Crystal, Functional, Remark, Reaction energy for separately adsorbed reactants and products [eV]
decomposition of surface-bound Al(CH3)Cl2 to surface-bound Al(CH3)Cl and chlorine adatom on Mo(111), rev-vdW-DF2, this method puts whole depositions too far uphill, -0.13